Computed values

r2SCAN+rVV10 run on orthorhombic BaCl2 (Pnma, #62) finished: average Ba Bader charge = 1.61 e, average Cl Bader charge = -0.81 e
r²SCAN run on Ta2RuRh (I4/mmm) finished: average Ta Bader charge = 1.15 e, average Ru Bader charge = -1.13 e, average Rh Bader charge = -1.18 e
r²SCAN run on CrRuRh2 (Pmm2, #25) finished: average Cr Bader charge = 0.89 e, average Ru Bader charge = -0.02 e, average Rh Bader charge = -0.43 e
r²SCAN run on Hf4In2CN (P-3m1) finished: average Hf Bader charge = 1.55 e, average In Bader charge = -0.93 e, average C Bader charge = -2.29 e, average N Bader charge = -2.04 e
r2SCAN+rVV10 run on C6H4Cl5NSTe2 (P-1, #2) finished: average C Bader charge = 0.06 e, average H Bader charge = 0.10 e, average N Bader charge = -1.29 e, average Te Bader charge = 1.61 e, average S Bader charge = 0.03 e, average Cl Bader charge = -0.54 e
r²SCAN run on Ba3Sr2In2 (R-3m, #166) finished: average Ba Bader charge = 0.88 e, average Sr Bader charge = 1.18 e, average In Bader charge = -2.51 e
r²SCAN run on La2CuAuAl6 (P4mm, #99) finished: average La Bader charge = 1.41 e, average Cu Bader charge = -2.20 e, average Au Bader charge = -3.07 e, average Al Bader charge = 0.41 e
r²SCAN run on Zr4NiGe (I422, #97) finished: average Zr Bader charge = 0.78 e, average Ni Bader charge = -1.41 e, average Ge Bader charge = -1.71 e
r²SCAN run on CaPt6B3 (Cm, #8) finished: average Ca Bader charge = 1.41 e, average Pt Bader charge = -0.46 e, average B Bader charge = 0.44 e
r²SCAN run on YbCo5P3 (Pnma) finished: average Yb Bader charge = 1.47 e, average Co Bader charge = 0.12 e, average P Bader charge = -0.68 e
r2SCAN+rVV10 run on Cs4TlI5 (I4, #79) finished: average Cs Bader charge = 0.81 e, average Tl Bader charge = 0.61 e, average I Bader charge = -0.77 e
r²SCAN run on Y6Fe2Bi (Immm, #71) finished: average Y Bader charge = 1.04 e, average Fe Bader charge = -2.07 e, average Bi Bader charge = -2.10 e
r²SCAN run on Tc3Pd (P6_3/mmc, #194) finished: average Tc Bader charge = 0.21 e, average Pd Bader charge = -0.64 e
r2SCAN+rVV10 run on Cu6NbVTe8 (P-42m, #111) finished: average Cu Bader charge = 0.13 e, average Nb Bader charge = 1.29 e, average V Bader charge = 1.16 e, average Te Bader charge = -0.41 e
r²SCAN run on Sr2Ti4O9F2 (C2/m, #12) finished: average Sr Bader charge = 1.70 e, average Ti Bader charge = 2.34 e, average O Bader charge = -1.23 e, average F Bader charge = -0.85 e
r²SCAN run on Zr2ZnSi (Amm2, #38) finished: average Zr Bader charge = 1.38 e, average Zn Bader charge = -1.18 e, average Si Bader charge = -1.57 e